First-principles data

r2SCAN+rVV10 predicts that the band of the bend of OH bonded to two Hf (the higher in wavenumber of 2 such; one mode per cell) at the reacting site after the step Hf-O-H* + HfCl4 → Hf-O-HfCl3* + HCl (earlier: HfCl4 binds at O-H and loses Cl as HCl, then H2O replaces the grafted group's Cl with OH, releasing HCl (three times)) on hydroxylated (101) face of α-cristobalite SiO<sub>2</sub> with 4.9 OH nm⁻² present as single silanols (computational cell 1.6 nm² in area) (remark: not checked against measurements; the product may have lower forms) has an infrared intensity (per cell, field normal to the surface) of 46 km/mol. rev-vdW-DF2 gives Al(CH<sub>3</sub>CH(CH<sub>2</sub>)CH<sub>3</sub>)I_ads → Al(CH<sub>3</sub>CH(CH<sub>2</sub>)CH<sub>3</sub>)_ads + I_ads on Al<sub>3</sub>Ti(110) (Al termination) (remark: this method missed its lab check; the top lies below the separated reactants or products) an activation barrier from the adsorbed reactant of 0.10 eV. binary-encounter-Bethe (BEB) theory on Hartree-Fock orbitals with an ωB97M-V threshold gives gaseous GaF(OH)2 (name: fluorodihydroxogallium) (remark: not checked against measurements) an electron-impact ionization rate coefficient (Maxwellian electrons, kT = 2 eV) of 3.6e-17 m³/s, an electron-impact ionization rate coefficient (Maxwellian electrons, kT = 3 eV) of 4.7e-16 m³/s, an electron-impact ionization rate coefficient (Maxwellian electrons, kT = 5 eV) of 4.5e-15 m³/s and an electron-impact ionization rate coefficient (Maxwellian electrons, kT = 10 eV) of 3.2e-14 m³/s. scalar-relativistic r2SCAN predicts that a free pair of neutral neon and technetium atoms (lowest-energy state found, classical scattering from the repulsive branch, as a function of c.m. collision energy) (remark: not checked against measurements) has a momentum-transfer cross section (at 100 eV) of 3.13 Å², a momentum-transfer cross section (at 300 eV) of 1.78 Å², a momentum-transfer cross section (at 1000 eV) of 0.908 Å² and a momentum-transfer cross section (at 3000 eV) of 0.424 Å². r2SCAN with HSE06 band edges predicts that a substitutional platinum atom (PtC) in cubic diamond (C) (under the most favourable growth conditions for the dopant, Δμ_Pt = 0 eV and Δμ_C = 0.12 eV relative to the elemental phases) (remark: not converged with the cell's size; not checked against measurements) has a formation energy with Fermi level at valence band top (charge +1) of 10.50 eV, a formation energy with Fermi level at valence band top (charge 0) of 13.14 eV, a formation energy with Fermi level at valence band top (charge -1) of 16.91 eV, a formation energy with Fermi level at valence band top (charge -2) of 22.25 eV and a formation energy with Fermi level in mid gap of 13.14 eV. HSE06 on r2SCAN geometries predicts that an H atom (neighbours Zn at 1.72 Å (which has 4 O), In at 1.97 Å (5 O); nearest O at 2.50 and 2.63 Å) at interstitial H (charge -1; as H on metal; nearest metals Zn at 1.7 Å, In at 2.0 Å, In at 3.0 Å, Zn at 3.1 Å and In at 3.5 Å) in amorphous In-Ga-Zn oxide (In:Ga:Zn = 5:1:3) (remark: such values missed their lab check, which had only other elements; a learned potential made the glass; usually not the lowest form at this charge) has a quadrupole coupling C_Q of ²H of 0.040 MHz and a field-gradient asymmetry η of 0.78. scalar-relativistic r2SCAN predicts that a free pair of neutral nitrogen and xenon atoms (lowest-energy spin-unrestricted solution found) has an expectation value of S² (3 Å apart) of 3.76 and an expectation value of S² (3.25 Å apart) of 3.75. harmonic transition-state theory on RPBE//rev-vdW-DF2 predicts that Br loss from SiBr<sub>3</sub>Cl* to give SiBr<sub>2</sub>Cl* and Br* on Si-terminated C49-TiSi<sub>2</sub>(021) (a axis shortest, b axis longest) (remark: DFT didn't follow the whole path) has a log10 of the backward rate constant in s⁻¹ (300 °C, per site at unit coverages) of -2.1 and a log10 of the reaction probability per collision from the gas (300 °C) of -14.5. DFT (PBEsol) predicts that polar Pca2₁ Hf<sub>0.5</sub>Zr<sub>0.5</sub>O<sub>2</sub> containing Ba on 3.12% of cation sites together with compensating O-site vacancies on 1.56% of O sites ((111) growth plane, +2% biaxial strain, disorder represented by a single quasi-random Zr<sub>16</sub>Hf<sub>15</sub>BaO<sub>63</sub> supercell) (remark: not checked against measurements) has a mean static permittivity (at fixed strain) of 27.2, a static permittivity normal to the film (at fixed strain) of 25.3, a mean optical permittivity of 5.29, a static permittivity along the long axis a (at fixed strain) of 23.3, a static permittivity along b (at fixed strain) of 29.3 and a static permittivity along the polar axis c (at fixed strain) of 29.0. B3LYP-D4/C-PCM predicts that the aqueous cleavage of the Si-H bond of Si(OSiH3)(SiH3)(OH)-H (a cluster model of silicon with oxygen) by OH⁻ (3 further explicit waters, etchant at 1 mol/L, associative path) (remark: this method missed its lab check) has a Gibbs energy rise at 25 °C (between the two points that set ωB97M-V's barrier) of 44.9 kJ/mol. optB88-vdW//rev-vdW-DF2 gives the Al(C<sub>2</sub>H<sub>5</sub>)<sub>2</sub>* fragmentation step giving Al(C<sub>2</sub>H<sub>5</sub>)* + C<sub>2</sub>H<sub>5</sub>* on an Al<sub>3</sub>Sc(111) slab with an Al/Sc mixed termination (remark: the same calculation in rev-vdW-DF2 missed its lab check) an activation barrier from the adsorbed reactant of 0.83 eV. LAK on r2SCAN geometries predicts that a Ga atom (bonded to 4 O; 2.38 Å from the defect) at an O vacancy holding one H (charge -1; as H on metal; the missing O was bonded to 4 Ga; nearest metals Ga at 1.2 Å, Ga at 1.5 Å, Ga at 3.2 Å, Ga at 3.4 Å and Ga at 3.4 Å) in Ga<sub>2</sub>O<sub>3</sub> (amorphous) (remark: such values missed their lab check; a learned potential made the glass; metals trap two of the electrons, and in HSE06 such forms are almost never as stable as charge +1) has a quadrupole coupling C_Q of ⁷¹Ga of 18.9 MHz. r2SCAN-D4//PBE0-D3(BJ) predicts that the gas-phase reaction AlCl2(OiPr) → AlCl2 + OiPr (remark: not checked against measurements) has a bond dissociation enthalpy at 298 K of 448.8 kJ/mol. r2SCAN+rVV10 predicts that the reaction AlMe2(OiPr) → AlC4H10O* + CH3* (AlMe2(OiPr) = isopropoxodimethylaluminium) at a full inhibitor layer of butanethiol (bound by BuSH → C4H9* + S* + ½ H2; 2.7 per nm²) on bare tungsten(110) (1.48 nm² of surface per supercell) (remark: the inhibitors move aside, over an unknown barrier) has a Bader charge of the reacting W atom at the transition state of 0.24 e, a Bader charge of the reacting Al atom at the transition state of 2.14 e and a Bader charge of the reacting C atom at the transition state of -0.48 e. DFT (r2SCAN) gives hydrogen at an interstitial site neighboring an arsenic antisite on the gallium site (H<sub>i</sub>–As<sub>Ga</sub>) in GaAs (lowest formation energy configuration for each q) a lowest principal value of the elastic dipole (positive if it expands the crystal) (charge +1, Fermi level at the valence band top) of 3.3 eV, a middle principal value of the elastic dipole (positive if it expands the crystal) (charge +1, Fermi level at the valence band top) of 3.3 eV and a highest principal value of the elastic dipole (positive if it expands the crystal) (charge +1, Fermi level at the valence band top) of 10.8 eV. CCSD(T)//ωB97X-D3(BJ) gives the gas-phase dissociative ionization e⁻ + BMeBr2 → BMeBr + Br⁺ + 2 e⁻ (remark: not checked against measurements) a thermochemical threshold energy at 0 K of 16.03 eV. rev-vdW-DF2 predicts that CH<sub>3</sub>C(C)CH adsorbed on the Mo (110) facet (remark: this method missed its lab check) has a formation energy (against CH4(g) and H2(g)) of 2.47 eV. r2SCAN-D4//ωB97X-D3(BJ) predicts that gaseous CdMe2 (name: dimethylcadmium) (remark: not checked against measurements) has an adiabatic ionization energy of 8.27 eV. RPBE//rev-vdW-DF2 gives the CHOH* fragmentation step giving CH* + OH* on a TiN(100) slab with an N/Ti mixed termination an activation barrier from the adsorbed reactant of 0.31 eV. PBEsol ΔSCF on r2SCAN+rVV10 geometries predicts that a C atom (bonded to 3 H and Ga, and to Ni of the surface) of intact adsorbed GaMe3 on clean (010) face of orthorhombic NiSi (Pnma, shortest axis b) (coverage 0.89 × 10¹⁴ cm⁻²) (remark: its lab check passed, but had no case like this; the thin slab distorts; the surface is metastable, as it has a lower form; at best metastable, as a reacted form is lower) has a core-level C 1s binding energy (from the Fermi level, calibrated to one measured line) of 283.49 eV. DD-PBE0 on HSE06 geometries predicts that technetium at an interstitial site (Tc<sub>i</sub>) in Si (charge -1, spin 1, about Td symmetry, nucleus: Tc with 10 Si at 2.44 to 2.72 Å, part of the defect and with the most spin) (remark: sensitive to the k-mesh) has a net spin on the atom (in its Voronoi cell) of 0.724 electrons. r2SCAN+rVV10 gives one Zn atom on free-standing monolayer 1H-MoS2 with two neighbouring S vacancies in the upper face (where it lands from above) (remark: this method missed its lab check) a height above the sheet's mid-plane of 1.81 Å. PBEsol on HSE06 geometries predicts that Cu on Zn's site in wurtzite ZnO [P63mc] (charge 0, spin 1/2, about Cs symmetry, nucleus: O with 1 Cu at 1.89 Å and 3 Zn at 1.99 Å, 1.89 Å from the atom with the most spin) (remark: not a gapped ground state in this method; its structure isn't quite that of the measured centre) has an isotropic ¹⁷O hyperfine coupling a of -31.4 MHz, an axial ¹⁷O hyperfine coupling b (A∥ = a + 2b) of -21.7 MHz, a quadrupole coupling eQVzz/h of ¹⁷O of -2.26 MHz and a net spin on the atom (in its Voronoi cell) of 0.138 electrons. PBEsol on rescaled r2SCAN geometries gives a free-standing 1.16 nm thick (100) film of Ir [Fm-3m, #225] (slab of 6 atomic layers, ordered O adlayer (6.7 atoms/nm²) on the top surface) (remark: this method missed its lab check on elements' work functions) a work function (mean of the top and bottom faces) of 5.95 eV.